First-principles data

TiO2 (anatase, 16 f.u.) with Gd on 1 of the Ti sites and F on 1 of the O sites, minimum-energy configuration among those sampled, fully optimized, Pm symmetry, axes as in undistorted anatase, ordered a ≤ b
functional: PBEsol
remark: the same calculation in PBEsol on the r2SCAN+rVV10 structure missed its lab check; functionals give different space groups
electronic dielectric constant along a: 6.29
high-frequency relative permittivity ε∞ in the b direction: 6.46
electronic (ion-clamped) permittivity along c: 5.93

(100)-oriented anatase TiO2/ZrO2 superlattice, 3/1 layers, no applied stress, P21/m structure, ideal anatase setting
functional: PBEsol on r²SCAN+rVV10 geometries
remark: this method missed its lab check
electronic dielectric constant along a: 6.25
high-frequency relative permittivity ε∞ in the b direction: 6.12
electronic (ion-clamped) permittivity along c: 5.70

perovskite BaTiO3/BaZrO3 (111) superlattice, 3/1 cation-layer repeat, stress σ = 0, SG P1, axes apc ≤ bpc ≤ cpc
functional: PBEsol
remark: the same calculation in PBEsol on the r2SCAN+rVV10 structure missed its lab check; functionals give different space groups
electronic dielectric constant along a: 5.96
high-frequency relative permittivity ε∞ in the b direction: 5.91
electronic (ion-clamped) permittivity along c: 5.80

Ca-alloyed rock-salt BaO containing 1 Ca in place of Ba per 16 formula units, sp. gr. R3m, zero applied stress, pseudo-cubic basis with c ≥ b ≥ a
functional: LDA
remark: the same calculation in PBEsol on the r2SCAN+rVV10 structure missed its lab check
electronic dielectric constant along a: 4.29
high-frequency relative permittivity ε∞ in the b direction: 4.29
electronic (ion-clamped) permittivity along c: 4.29

rutile TiO2 with 1 Ti replaced by Bi and 1 interstitial hydrogen in a supercell of 16 formula units, lowest-energy arrangement identified, zero stress, space group P1, ideal rutile cell setting with a ≤ b
functional: LDA
remark: the same calculation in PBEsol on the r2SCAN+rVV10 structure missed its lab check; the rutile cell can't hold a distortion that may lower it
electronic dielectric constant along a: 7.35
high-frequency relative permittivity ε∞ in the b direction: 7.44
electronic (ion-clamped) permittivity along c: 8.64

SrZrO3 perovskite (1 Ga replacing Zr, 1 H interstitial, 8-f.u. cell), minimum-energy configuration among those sampled, fully optimized, P1 symmetry, a ≤ b ≤ c in pseudocubic notation
functional: LDA
remark: the same calculation in PBEsol on the r2SCAN+rVV10 structure missed its lab check
electronic dielectric constant along a: 4.61
high-frequency relative permittivity ε∞ in the b direction: 4.59
electronic (ion-clamped) permittivity along c: 4.53

Sn-substituted perovskite SrZrO3 (6 Sn on Zr sites per 8 formula units), one quasirandom cell at its zero-stress lattice parameters, P21/m space group, pseudocubic axes ordered a ≤ b ≤ c
functional: LDA
remark: the same calculation in PBEsol on the r2SCAN+rVV10 structure missed its lab check
electronic dielectric constant along a: 4.36
high-frequency relative permittivity ε∞ in the b direction: 4.40
electronic (ion-clamped) permittivity along c: 4.39

Cd-substituted perovskite SrZrO3 (1 Cd on Sr sites per 8 formula units), relaxed to zero stress, space group Pm, pseudocubic lattice a ≤ b ≤ c
functional: LDA
remark: the same calculation in PBEsol on the r2SCAN+rVV10 structure missed its lab check
electronic dielectric constant along a: 4.73
high-frequency relative permittivity ε∞ in the b direction: 4.83
electronic (ion-clamped) permittivity along c: 4.73